Simulation summary

crystal & system & functional & remark & interatomic distance between the reacting copper and sulfur atoms at the transition state [Å] & shortest of the 3 reacting Cu–O distances at the transition state [Å] & maximum reacting Cu-O separation at the transition state among 3 [Å] \\
\hline
clean Cu(111) & reaction [C4H9S]* + Cu(hfac)2 → hfac* + [C4H9S]Cu(hfac)* (Cu(hfac)2 = bis(hexafluoroacetylacetonato)copper) at a full inhibitor layer of butanethiol (bound by BuSH → C4H9S* + ½ H2; 6.1 per nm²), lateral cell area: 1.48 nm² & r2SCAN+rVV10 & a surface atom is drawn up, over an unknown barrier; an inhibitor lifts off the surface, over an unknown barrier; includes a rearrangement of the surface & 2.20 & 1.87 & 3.99 \\